First-principles data

IrIn2(101) surface (I4/mcm, no. 140), 4.3 Å film by DFT-r2SCAN => E_surf 0.90 J/m^2
In3FeIr4O14 (R-3m, no. 166) by DFT-PBEsol => ΔHf -1.12 eV/atom
Ge6As4SbP (Cm, no. 8) by PBEsol+D3(BJ) (remark: doubtful: it includes the strain energy of another functional's geometry) => mixing enthalpy with respect to C2/m Ge3As2P and C2/m Ge3As2Sb 7.485 meV per atom
AgCuBiO4 (Imma, no. 74), point defect Bi_{i}⁰, 28-atom cell, from the pure elements by DFT-PBEsol (remark: doubtful) => energy of formation -2.15 eV
Mg2Th (Fd-3m, no. 227), point defect La_{Th}, 1 in 8 by TM => density of states within about 0.4 eV of the Fermi energy 0.973 states/eV per atom
ScCuSSe (C2/m), (100) surface, 12.4 Å film by r2SCAN+D3(BJ) => E_vac − E_CBM 3.95 eV
Zr4CoAg(110) surface (P4/mmm, no. 123), 4.5 Å film by DFT-r2SCAN => magnetic moment per atom 0.17 μB/atom
ordered Hf0.75Ti0.25TaCr (P2/m, no. 10) by DFT-PBEsol => bulk modulus B 180 GPa
LaYTe2O2 (Aea2, no. 41) by DFT-r2SCAN => mean nearest-neighbour (NN) distance of yttrium for a coordination number of 4 2.396 Å
Ba3SSe2 (C2/c, no. 15), point defect Sb_{S}, 1 in 6 by DFT-HSE06 => calculated widest DOS gap near the Fermi level EF 0.955 eV, calculated E_LUMO − E_HOMO 0.709 eV, total spin magnetic moment of the cell 1 μB
ordered Ba0.125Sr0.875TiO3 (Pm-3m, no. 221), point defect v_{Sr}⁰ (site 3 of 3), 40-atom cell by DFT-r2SCAN => average nearest-neighbor outward relaxation at the defect site 0.075 Å, largest displacement of a host atom 0.075 Å
Nb7C3N4 (P-6m2, no. 187) by r2SCAN-L => density of states within about 0.4 eV of the Fermi energy 0.473 states/eV per atom
Hf2NiSi2 (C2/m, no. 12), point defect v_{Hf}⁰ (8-fold site), 30-atom cell by DFT-r2SCAN (remark: doubtful: the average over energy may be far from the value at the Fermi level itself, and can even change the other way) => density of states within about 0.4 eV of the Fermi energy 0.462 states/eV per atom
La4YSn3 (I4/mcm, no. 140) by DFT-r2SCAN => density of states within about 0.4 eV of the Fermi energy 1.001 states/eV per atom
LaC8(10-11) surface (P6/mmm, no. 191), 12.7 Å film by DFT (LDA) => E_vac − EF 2.39 eV
Zr6O11 (Pmm2, no. 25), point defect Nb_{Zr} (site 3 of 6), 8.33% Nb by DFT-PBEsol => total spin magnetic moment of the cell 0.981 μB, maximum local spin moment 0.484 μB
ordered CdS0.25Te0.75 (Pmn21, no. 31) by DFT (LDA) => ΔHf -0.43 eV/atom
TiSb (P213, no. 198) by vdW-DF-C09 => density of states within about 0.4 eV of the Fermi energy 0.625 states/eV per atom
WPt12 (Im-3), neutral H interstitial, 26-atom cell by DFT-r2SCAN => density of states within about 0.4 eV of the Fermi energy 0.968 states/eV per atom
NbWMo4 (Cmm2), (100) surface, 9.5 Å film by HISS => calculated band gap Eg 0.00 eV
Ru3Al2B2 (Cmmm, no. 65) by DFT-HSE06 => density of states within about 0.2 eV of the Fermi energy 0.235 states/eV per atom
Sn2MnTe4 (C2/m), (100) surface, 20.3 Å film by DFT-r2SCAN => magnetic moment per atom 0.56 μB/atom
ordered Hf0.2Ti0.8N (I4/mmm, no. 139), point defect Zr_{Hf}, 1 in 5 by DFT-r2SCAN => lattice constant a 3.050 Å, c lattice constant 21.54 Å, average bond length at the dopant site (6 nearest neighbors) 2.201 Å, change in average atomic volume 0.202 %
Sr2CaAg6(10-10) surface (P6/mmm, no. 191), 14.1 Å film by DFT-PBEsol => density of states within about 0.2 eV of the Fermi energy 0.367 states/eV per atom